reaction Rh(acac)(CO)2* → Rh(CO)2* + acac* on Rh(211) precovered with 1.7 acac per nm², 1.78 nm² cell, acac: acetylacetonate
functional: rev-vdW-DF2
remark: this method missed its lab check on clean surfaces' barriers
activation barrier from the adsorbed reactant: 0.56 eV

gas-phase ligand-exchange reaction InF3 + SiH2Cl2 → InHF2 + SiHCl2F
functional: ωB97M-V//ωB97X-D3(BJ)
Eckart tunneling factor at the highest transition state (100 °C): 1
Eckart tunneling factor at the highest transition state (200 °C): 1
Eckart tunneling factor at the highest transition state (300 °C): 1
Eckart tunneling factor at the highest transition state (400 °C): 1

orthorhombic GeAsSe (space group Pnna), Te incorporated on the Se sublattice
functional: DD-RSH-CAM
remark: this charge state isn't settled
distance from the Te atom to its nearest neighbour, Ge (charge +1): 2.58 Å
displacement of the Te atom from the lattice site (charge +1): 0.22 Å
distance from the Te atom to its nearest neighbour, Ge (charge 0): 2.55 Å
displacement of the Te atom from the lattice site (charge 0): 0.18 Å
distance from the Te atom to its nearest neighbour, Ge (charge -2): 2.56 Å
displacement of the Te atom from the lattice site (charge -2): 0.18 Å

a-In-Ga-O (cation ratio In:Ga = 1:2), O atom (bonded to 3 Ga; 3.38 Å from the defect) at interstitial H (charge -1; as H on metal; nearest metals Ga at 1.6 Å, Ga at 1.8 Å, Ga at 2.9 Å, Ga at 3.1 Å and In at 3.2 Å)
functional: LAK on r²SCAN geometries
remark: such values missed their lab check; a learned potential made the glass; usually not the lowest form at this charge; includes a lasting rearrangement of the glass
quadrupole coupling C_Q of ¹⁷O: 5.82 MHz

a-Ga-Zn-O (cation ratio Ga:Zn = 1:1), O atom (bonded to 4 Zn; 2.95 Å from the defect) at an O vacancy (charge 0; the missing O was bonded to 2 Ga and 2 Zn; nearest metals Ga at 1.2 Å, Ga at 1.6 Å, Zn at 2.4 Å, Zn at 2.4 Å and Zn at 3.4 Å)
functional: HSE06 on r²SCAN geometries
remark: such values missed their lab check; a learned potential made the glass
quadrupole coupling C_Q of ¹⁷O: 2.72 MHz

nitrogen-vacancy–sulfur complex near the interface of SiO2-capped polar GaN, 1.3 Å deep in GaN, interface 1, Ga-face (0001) GaN/SiO2
functional: r²SCAN
remark: one site in one model; one charge is only metastable; the same calculation in HSE06 missed its lab check
transition level above valence band of GaN (0/-1): 2.61 eV

Si(110), with one H on each top Si atom, etch step (*Si)(*SiH)SiI2 → the surface without it + SiI2(g) (SiI2 leaving; once the site has reacted with 1 HI), 1.25 nm² cell
functional: rev-vdW-DF2//r²SCAN+rVV10
remark: not checked against measurements
reaction energy (to the adsorbed products, before desorption): 0.19 eV

a-In-Zn-O (cation ratio In:Zn = 1:2), O atom (bonded to 2 In and 2 Zn; 3.81 Å from the defect) at interstitial H (charge +1; as a hydroxyl; nearest metals Zn at 2.4 Å, Zn at 2.5 Å, Zn at 2.5 Å, In at 2.6 Å and Zn at 2.6 Å)
functional: r²SCAN
remark: such values missed their lab check; a learned potential made the glass
quadrupole coupling C_Q of ¹⁷O: 1.83 MHz
field-gradient asymmetry η: 0.68

reaction H2O2* → 2 OH* on Mo(110) precovered with 1.7 PhEt per nm², 1.75 nm² cell, PhEt: ethylbenzene
functional: harmonic transition-state theory on optB88-vdW//rev-vdW-DF2
remark: the same calculation in rev-vdW-DF2 missed its lab check on clean surfaces' barriers; the search may have missed a lower arrangement of the layer; no saddle, as the path falls straight to the products; may be too fast, as any rise to the separated fragments isn't counted; a reactant or product has no intact minimum
log10 of the backward rate constant in s⁻¹ (300 °C, per site at unit coverages): -31.9

monoclinic InGaZnO4 (indium gallium zinc oxide) (space group P2/m), complex of N incorporated on the O sublattice and the Zn vacancy, ordered cation arrangement, at the O site with 2 Ga and 2 Zn nearest neighbours, mean distance 2.03 Å, net magnetization 0 μB in charge state -1 and 1 μB in charge state -2, metastable structure in charge state -1
functional: HSE
remark: one charge is never the lowest (negative U); a lower electronic state was found
transition level above valence band (-1/-2): 0.76 eV
transition level below conduction band (-1/-2): 2.26 eV

a-In-Zn-O (cation ratio In:Zn = 2:1), Zn atom (bonded to 5 O at 1.99 to 2.20 Å), sample 7, generated by quenching, no defect introduced
functional: r²SCAN with semicore states
remark: such values missed their lab check; a learned potential made the glass
quadrupole coupling C_Q of ⁶⁷Zn: -21.1 MHz

cubic Sc2O3 (space group Ia-3), diffusion of the Fe_Sc-V_Sc complex, path: the lowest for long-range travel, charge -3
functional: HSE
remark: not checked against measurements
migration barrier: 2.44 eV

gaseous WO2I, name: iododioxotungsten
functional: G0W0@ωB97X-D3(BJ)//ωB97X-D3(BJ)
remark: not checked against measurements
binding energy of occupied level 1 (counted from the highest, with levels of like energy grouped): 9.7 eV
binding energy of occupied level 2 (counted from the highest, with levels of like energy grouped): 10.9 eV
binding energy of occupied level 3 (counted from the highest, with levels of like energy grouped): 11.1 eV
binding energy of occupied level 4 (counted from the highest, with levels of like energy grouped): 11.8 eV
binding energy of occupied level 5 (counted from the highest, with levels of like energy grouped): 11.9 eV
binding energy of occupied level 6 (counted from the highest, with levels of like energy grouped): 12.1 eV

freestanding 1L h-BN, one impact of a neutral 25 eV Ar atom, vertical incidence, aimed 0.1 Å from the highest B, line passing 0.10 Å from an B and 1.38 Å from an N, both at z = 0 (the top), slab 0 K, depth below the host's top atom, negative above
functional: r²SCAN molecular dynamics
remark: one trajectory, not a mean
depth of the projectile (at 72.9 fs): -1.30 Å
depth of the projectile (at 107.4 fs): -1.94 Å

clean ZrN(100), etch step *NH + HF(g) → F (on 1 Zr) + *NH-H (HF splitting its H-F bond; once the site has reacted with 1 HF), 1.36 nm² surface cell
functional: r²SCAN+rVV10
zero-point correction to the activation barrier (from the adsorbed state): -0.01 eV
zero-point correction to the transition-state energy (relative to the separated reactants): 0.03 eV
zero-point correction to the adsorption energy before reaction: 0.03 eV
zero-point correction to the reaction energy (from the separated reactants to the product): 0.15 eV

homogeneous gas reaction in which MoI4 oxidatively adds N2H4 to afford Mo(NH2)2I4
functional: PBE0-D3(BJ)//ωB97X-D3(BJ)
remark: the same calculation in ωB97M-V missed its lab check on transition metals' reaction enthalpies
reaction enthalpy at 298 K: -45.6 kJ/mol

Ni-for-Si substitutional defect at the coincidence heterointerface between C54 TiSi2(001) and Si-terminated 3C-SiC(111), Si-site substitutional, d = 1.1 Å from the interface plane, solute density 1 per 0.59 nm², commensurate at 3:7 surface cells, rotated through 10.7°, SiC lattice strained by 1.6% and 1%, axes labelled so a < b < c
functional: r²SCAN
remark: not checked against measurements; an idealized interface, with no sites tried inside the SiC
segregation energy from a substitutional site in bulk TiSi2 (negative if bound): -1.63 eV

the gas-phase ion-pair formation e⁻ + CrO2H(NMe2) → CrO2(NMe2)⁺ + H⁻ + e⁻
functional: ωB97M-V//ωB97X-D3(BJ)
remark: not checked against measurements; unsure, as CCSD(T) disagrees; the double hybrid and the other functionals disagree; spin-contaminated
thermochemical threshold energy at 0 K: 10.30 eV

beta-Ga2O3 (space group C2/m), Co on Ga's site, on the Ga site with 6 O neighbours at a mean 2.00 Å, net spin 2 μB at charge 0 and 3 μB at charge -1, in a metastable form at charge 0
functional: DD-r²SCAN + one-dimensional multiphonon theory with HSE06 coupling
remark: a lower electronic state was found; the host also self-traps holes; from an extrapolated curve; other routes probably dominate; such values missed their lab check badly, and real capture can be far faster
direct multiphonon capture cross-section at 300 K (hole capture at charge -1): 2.3e-18 cm²

C-type Y2O3, complex of Al incorporated on the Y sublattice and N incorporated on the O sublattice, minimum-energy configuration at every charge state
functional: DD-r²SCAN
remark: the supercell may bias an open shell's anisotropy; not checked against measurements
slope of the formation energy with tensile biaxial strain in the (001) plane (charge +2, Fermi level at the valence band top, minimum over orientations): -5 meV/%
slope of the formation energy with tensile biaxial strain in the (001) plane (charge +2, Fermi level at the valence band top, maximum over orientations): 83 meV/%
slope of the formation energy with tensile strain under uniaxial stress along [110] (charge +2, Fermi level at the valence band top, minimum over orientations): -44 meV/%
slope of the formation energy with tensile strain under uniaxial stress along [110] (charge +2, Fermi level at the valence band top, maximum over orientations): 110 meV/%

N2H4/fluorinated rutile-TiO2(110) (F_t 5.2 nm⁻², F_br 5.2 nm⁻²), not dissociated, surface concentration 0.87E14 cm-2
functional: ωB97M-V//r²SCAN+rVV10
remark: not checked against measurements; depends on the slab's thickness; the surface is metastable, as it has a lower form
adsorption energy (negative if bound): -1.04 eV

amorphous Ga-Zn oxide (Ga:Zn = 1:2), Zn atom (neighbours O at 1.92, 1.95 and 2.04 Å; nearest metal Zn at 2.66 Å; 1.81 Å from the defect) with the most spin in its sphere at an O vacancy holding one H (charge 0; as H on metal; the missing O was bonded to 4 Zn; nearest metals Zn at 1.5 Å, Zn at 1.6 Å, Zn at 1.8 Å, Zn at 2.4 Å and Zn at 3.5 Å)
functional: HSE06 on r²SCAN geometries
remark: a learned potential made the glass; this form is never the stable one in HSE06
net s spin on the atom (in its PAW sphere): 0.086 electrons
net p spin on the atom (in its PAW sphere): 0.074 electrons
net d spin on the atom (in its PAW sphere): 0.001 electrons

elementary step CH3CH(CH3)OH* → CH3CH(CH2)OH* + H* on Cl-covered Ru(0001) with 5.9 preadsorbed Cl atoms per nm², surface cell area 1.02 nm²
functional: r²SCAN+rVV10//rev-vdW-DF2
remark: the same calculation in rev-vdW-DF2 missed its lab check on clean surfaces' barriers; any barrier to entering the layer is left out
energy of the transition state relative to the gas-phase reactant: -0.43 eV

Co at the Σ9 (114)[1-10] symmetric tilt grain boundary in fcc Ir, taking the place of iridium atoms, 0.8 solute atoms per square nanometre
functional: r²SCAN + Landauer transport
remark: this method missed its lab check on pure metals' clean boundaries; a lower structure may exist; what a magnetic solute adds depends strongly on the functional; the functionals differ on the solute's moment; may not be converged
specific resistance added to the clean boundary's: 0.013 fΩ m²
specific resistance: 0.563 fΩ m²
mean electron reflection probability: 53.5 %
Landauer conductance per area: 0.9503 ×10¹⁵ S/m²

diamond-cubic Ge (space group Fd-3m), complex of a substitutional Ga atom and a substitutional P atom, minimum-energy configuration at every charge state
functional: DD-r²SCAN
relaxation volume (charge 0): -4.3 Å³
slope of the formation energy with tensile biaxial strain in the (001) plane (charge 0): 26 meV/%
slope of the formation energy with tensile strain under uniaxial stress along [110] (charge 0): 13 meV/%

single aluminum adatom on Al(111) under a 1.5% biaxial compressive strain
functional: r²SCAN+rVV10
distance to the nearest Al atom (at its lowest site): 2.65 Å
height above the clean surface's outermost atom (at its lowest site): 1.98 Å
magnitude of its Hirshfeld spin moment (at its lowest site): 0.00 μB
energy in the hcp hollow less that in the fcc hollow: -0.029 eV

hydroxylated (-111) face of monoclinic-phase HfO2 with singly coordinated OH at 2.3 nm⁻² and bridging OH at 2.3 nm⁻², band of the symmetric C-H stretch of CH2 bonded to C and Ga (one mode per cell) at the reacting site after the step O-H* + GaEt3 → O-GaEt2* + C2H6, cell area 1.3 nm²
functional: r²SCAN+rVV10
remark: the product may have lower forms
mean length of the stretching bonds: 1.097 Å
Cartesian force constant between the bond's two atoms (along the bond): 29.0 eV/Å²

fluorinated monoclinic ZrO2(-111), with 18.0 F per nm², reaction Zr(dmae)2* + F* + Hdmae(g) → Zr(dmae)3* + HF(g) (dmae = 2-dimethylaminoethoxide) at a top Zr atom (originally bonded to 6 F; already out on the surface, 6.4 Å from its lattice site), in a rebuilt form of the surface, 1.33 nm² cell
functional: rev-vdW-DF2//r²SCAN+rVV10
remark: not checked against measurements; crowded by its periodic images; includes a rearrangement of the surface; the surface has many rebuilt forms, and lower ones may exist; the surface is metastable, as it has a lower form
reaction energy of the ligand's uptake: 0.17 eV

cubic NiSi2 (nickel silicide) (space group Fm-3m), Pt incorporated on the Si sublattice, chemical potentials bounded by the elemental phases or spontaneous vacancy formation, competing compounds not considered
functional: r²SCAN
remark: not checked against measurements; may not be converged with the cell's size
solution energy (Ni-rich, Pt from bulk Pt): -1.53 eV
solution energy (Si-rich, Pt from bulk Pt): -1.37 eV

a-GeS2, reaction S-S + HCl → S-Cl + H-S of one molecule with one S-S bond, one 2.05 Å target bond screened for a low TS, attacked S coordinated by 1 S and 1 Ge, leaving S coordinated by 1 S and 1 Ge at 100° to the bond
functional: r²SCAN+rVV10
remark: a learned potential made the glass; the attacked bond doesn't fully break
zero-point correction to the reaction energy (from the free gas and the empty glass): 0.07 eV

aqueous Ge–Ge bond scission in the Ge model cluster GeH2(GeH3)–GeH3 by HF, extra explicit H2O: 4, etchant: 1 mol/L, pathway: direct, no adduct
functional: ωB97M-V/C-PCM//B3LYP-D4
remark: this method missed its lab check; a structure keeps a stray imaginary mode
Gibbs energy of the transition state relative to the separated reactants (Ge-F forms, Ge-Ge breaks and 4 H transfers, 25 °C): 162.6 kJ/mol

amorphous Al2O3 film on amorphous InGaZn4O7, added Mg atom (bonded to 5 O at 1.95 to 2.17 Å; 2.3 Å into the amorphous InGaZn4O7 from the interface) at Mg on Zn's site with added H (charge +1; 2.2 Å into the amorphous InGaZn4O7 from the interface) in a stack
functional: r²SCAN ΔSCF on HSE06 geometries
remark: atoms' shifts narrowly missed their lab check; one small model of the interface
core-level Mg 2p binding energy (from the valence band maximum of amorphous InGaZn4O7, calibrated to one measured line): 47.98 eV